Computed values

HSE06 hybrid DFT gives the (110) surface of Y4CN in Imma (7.5 Å film) an electronic DOS in a window of about ±0.2 eV centered on the Fermi energy of 0.543 states/eV per atom.
r2SCAN meta-GGA gives a thin film exposing the (11-20) face of TaWC₂ (tantalum tungsten carbide) (~7 Å thick, outermost Ta replaced by Ti) an electronic DOS in a window of about ±0.2 eV centered on the Fermi energy of 0.344 states/eV per atom, a spin polarization near the Fermi level of 14.30 % and a highest spin magnetic moment among all atomic sites of 0.175 μ_B.
DFT (PBEsol) gives the (110) surface of intermetallic MgHf₂In₃ in #123 (film thickness 8.8 Å) an electronic DOS in a window of about ±0.2 eV centered on the Fermi energy of 0.703 states/eV per atom.
PBEsol+SOC gives the (100) surface of NpPd₂Ge₂ (neptunium palladium germanide) in #139 (film thickness 4.1 Å) an electronic DOS in a window of about ±0.2 eV centered on the Fermi energy of 1.525 states/eV per atom, a highest spin magnetic moment among all atomic sites of 3.556 μ_B and a maximum magnitude of the site-projected orbital moment of 4.049 μ_B.
DFT (PBEsol) gives the (001) surface of Ni₂SeTe₂ in #2 (film thickness 19.9 Å) an electronic DOS in a window of about ±0.2 eV centered on the Fermi energy of 0.655 states/eV per atom.
DFT-LDA gives a (0001) film of Pt2Au (about 14 Å thick ({111} on the underlying cubic axes), with Pd for the outermost Pt) an electronic DOS in a window of about ±0.2 eV centered on the Fermi energy of 1.085 states/eV per atom.
BEEF-vdW gives D019 TiCo₃ in #194 an electronic DOS in a window of about ±0.2 eV centered on the Fermi energy of 1.314 states/eV per atom, a spin polarization near the Fermi level of -67.03 % and a highest spin magnetic moment among all atomic sites of 1.034 μ_B.
MS0 predicts that intermetallic CaSn₂ in #166 has an electronic DOS in a window of about ±0.2 eV centered on the Fermi energy of 0.181 states/eV per atom and an average band velocity magnitude at E_F of 4.531 10⁵ m/s.